Computed values

At the r2SCAN level, CuGa3O6 (P-31m) shows a total magnetic moment per atom of 0.00 Bohr magnetons per atom. According to r2SCAN, BaY3InSi2 (Pnma) has a theoretical Eg of 0.00 eV. According to r2SCAN, Mg2Sc2O5 (C2/m) has a density ρ of 3.62 g/cm³, a decomposition energy ΔEd (compound minus competing phases) of 66 meV/atom and an energy of cohesion of 6.25 eV per atom. In the lab, MgSiO3 (enstatite, Pbca) shows a band gap of 8.8 eV (300 K, normal-incidence specular reflectance). According to HSE06, akimotoite (MgSiO3) (R-3) has a theoretical smallest direct band-gap energy Eg,dir of 8.25 eV. At the r2SCAN+U level, KFeO(CO3) (Pnma) shows a largest site-resolved magnetic moment of 3.76 μB, a net magnetization of 0.00 T and a min(E_non-FM) − EFM of -130.6 meV per magnetic atom. At the r2SCAN level, ZrNbAl (P4/nmm) shows a total magnetic moment per atom of 0.00 Bohr magnetons per atom. At the r2SCAN level, Cu5GaO4 (P-1) shows a volume per atom of 11.0 Å^3/atom. At the r2SCAN level, TaAs (P6_3/mmc) shows a ΔEf of -0.60 eV per atom. According to derived from DFT (r2SCAN), (NH4)3NaLiAl7SnF30 (P1) (start: r²SCAN) has a band gap of the r2SCAN starting point for G0W0 of 5.67 eV. At the G0W0@HSE06 with spin-orbit coupling level, Li2InBi (Fm-3m) (start: HSE06) shows a G₀W₀ margin of the topological class of 0.60 eV and an E_inv (G0W0, negative for inverted bands) of -0.69 eV. At the r2SCAN+U level, NiVO(AsO4) (C2/c) (remark: the magnetic order is undecided) shows a total magnetic moment per atom of 0.50 Bohr magnetons per atom. At the HSE06 level, AuGeP (Cc) shows a theoretical smallest direct band-gap energy Eg,dir of 0.99 eV. At the r2SCAN level, the (01-1) surface of Co3NiAlSi3 (P1) (no spin) shows a surface energy σ of 2.25 J/m². At the r2SCAN level, GaSbO4 (I4_1/a) shows a volume per atom of 10.4 Å^3/atom. According to r2SCAN, Ba4TiIr2O12 (P6_3mc) has a volume per atom of 14.6 Å^3/atom. At the r2SCAN level, MnIr2B (R3m) shows a largest site-resolved magnetic moment of 3.84 μB, a net magnetization of 0.00 T, an unsigned degree of spin polarisation at EF of 0.00 % and a min(E_non-FM) − EFM of -126 meV per magnetic atom. At the PBEsol+DMFT at 600 K with a fixed double counting, paramagnetic level, VTe2 (C2/m) (double counting: fixed, kelvin: 600) shows an energy gap from paramagnetic DMFT of 0.0 eV, a m*/m_DFT from DMFT of 2.20, a DMFT Sommerfeld coefficient Cel/T per formula unit of 19.7 mJ/(mol K²), a max. long-lived local moment mz (DMFT, PM phase) of 1.10 μB and a largest DMFT instantaneous on-site magnetic moment (z component) of 2.19 μB. According to r2SCANh, NaScGaZr2N5 (P3m1) has a volume per atom of 12.3 Å^3/atom. According to r2SCAN, SrCu2Sn2Bi4 (P3m1) has a ΔEf of -0.03 eV per atom. According to r2SCAN, VBO4 (I41/amd) has a total magnetic moment per atom of 0.00 Bohr magnetons per atom. At the r2SCAN+rVV10 level, SnSiF (P-3) shows a ΔEf of -1.26 eV per atom. At the r2SCAN level, BaCr2SnS5 (P-1) shows a density ρ of 3.93 g/cm³, a decomposition energy ΔEd (compound minus competing phases) of 32 meV/atom and an energy of cohesion of 4.24 eV per atom. According to PET-OMat, harmonic, on a structure that the potential relaxed and DFT didn't, BaCoInO4 (C2/c) has a lowest zone-center optical phonon frequency (MLIP, imaginary shown as negative) of 47 cm-1, a MLIP highest zone-center phonon frequency without the non-analytical correction of 693 cm-1, a MLIP-predicted frequency of the softest cell-doubling mode (negative for an unstable mode) of 27 cm-1, a largest imaginary phonon frequency from a machine-learning potential (given as negative, 0 if none) of 0 cm-1, a phonon ω_max (MLIP) of 695 cm-1 and a mean phonon frequency ⟨ω⟩ (MLIP) of 269 cm-1. At the r2SCAN+U level, FeScMoO4 (Imma) shows a ΔEf of -2.50 eV per atom.